{"compound": "CrSeI", "space_group": "Pmmn", "system": "2D sheet, 2-layer slab", "method": "r2SCAN+rVV10", "total magnetic moment per atom [μ_B/atom]": 1.00}
{"compound": "SrPd2S4", "space_group": "P21/m", "method": "DFT-HSE06", "theoretical largest energy gap near the Fermi level [eV]": 1.737, "theoretical E_LUMO − E_HOMO [eV]": 1.737}
{"compound": "In3Ga4As7", "space_group": "P1", "method": "DFT-r2SCAN", "lattice parameter a [Å]": 4.135, "cell parameter along the b axis [Å]": 9.271, "c [Å]": 10.15}
{"compound": "Sr3PdAl3Ge2", "space_group": "P-62m", "method": "SG4", "V/N [A^3/atom]": 22.4}
{"compound": "BiSbS3", "space_group": "C2/m", "system": "sheet, 2 layers", "method": "N12-SX", "conduction band minimum below the vacuum level [eV]": 4.42}
{"compound": "β-HfMo2O8", "system": "Ta on the Hf site, 1/4 substitution", "method": "DFT-PBEsol", "remark": "doubtful: the moment doesn't fit the electron count, so bands are partly filled on this k-mesh", "net μ_spin per cell [Bohr magnetons]": 0.618, "maximum atom-resolved spin moment [Bohr magnetons]": 0.060}
{"compound": "MgZn2S3(100)", "space_group": "I-4m2", "system": "7.7 Å slab", "method": "DFT-PBEsol", "conduction band minimum below the vacuum level [eV]": 3.55}
{"compound": "Co2PtNi2", "space_group": "I4/mmm", "method": "DFT-PBEsol", "S-wave velocity of the polycrystalline material [km/s]": 2.966, "Debye temperature derived from elastic moduli [K]": 437.3}
{"compound": "VZn2Ga", "space_group": "P4/mmm", "system": "neutral V-on-Zn antisite, 32-atom cell", "method": "r2SCAN+SOC", "D(E) averaged from about 0.4 eV below to about 0.4 eV above EF [states/eV per atom]": 0.372}
{"compound": "Ca3Pd", "system": "(010) film, about 10 Å thick, with Sr for the outermost Ca", "method": "DFT-HSE06", "work function φ [eV]": 2.44}
{"compound": "Ca3Mg8La", "space_group": "R3m", "method": "HISS", "D(E) averaged from about 0.4 eV below to about 0.4 eV above EF [states/eV per atom]": 0.570}
{"compound": "AmCl3(0001)", "space_group": "P63/m", "system": "6.2 Å slab", "method": "DFT-PBEsol", "remark": "doubtful", "D(E) averaged from about 0.2 eV below to about 0.2 eV above EF [states/eV per atom]": 2.167, "spin polarisation near the Fermi level [%]": 100}